DFT results

According to HSE06 ΔSCF on r2SCAN+rVV10 geometries, a C atom (in C2H5F4W; bonded to 3 H and C) of the adsorbed product of the step O-WF5* + BEt3 → O-WEtF4* + BEt2F (earlier: WF6 binds at O-H and loses F as HF) on low-cristobalite SiO2 (101) facet terminated by single silanols at 4.9/nm² (adsorbate coverage of 0.61 per nm²) (remark: not checked against measurements; the product may have lower forms) has a core-level C 1s binding-energy shift (relative to C bonded to 3 H and C in gaseous BEt3) of -0.07 eV.